Calculated properties

| crystal | case | theory | remark | result |
|---|---|---|---|---|
| Ni single atom + 2 V_Se2 (adjacent columns) in free-standing 1H-WSe2 monolayer | adsorption configuration, supercell of 77 atoms excluding the adatom | r2SCAN+rVV10 | - | highest occupied eigenvalue aligned to the electrostatic vacuum potential on the atom's side -5.19 eV; LUMO energy relative to the vacuum level on the atom's side -4.43 eV |
| BCl3 adsorbed on the hydroxylated bixbyite In2O3 (111) surface (3.4 bridging OH nm⁻²) | molecularly adsorbed at 0.56 per nm² | r2SCAN+rVV10 | not checked against measurements | adsorbate binding energy Eb (more negative = stronger binding) -2.49 eV |